MS1 predicts that TiNb2V3N6 (P1) has an average DOS within approximately ±0.4 eV of the Fermi level of 0.519 states/eV per atom. GGA-PBEsol gives a N substitutional on O (5-fold site) in Ba₂SmCu₃O₆ (barium samarium copper oxide) (P4/mmm, #123) (1/24 substitution) an average DOS within approximately ±0.4 eV of the Fermi level of 0.750 states/eV per atom, a spin polarization near the Fermi level of 50.14 %, a total spin moment per cell of 20.64 μB and a largest on-site spin moment of 4.965 μB. optB86b-vdW predicts that a neutral Zr vacancy defect in ordered Hf₀.₅Zr₀.₅Ni₂ (F4̄3m, #216) (periodic cell with 24 atoms) has an average DOS within approximately ±0.4 eV of the Fermi level of 0.831 states/eV per atom. r²SCAN gives an Ir substitutional on Ta in ditantalum silicide (I4/mcm, #140) (1/16 substitution) an average DOS within approximately ±0.4 eV of the Fermi level of 0.532 states/eV per atom.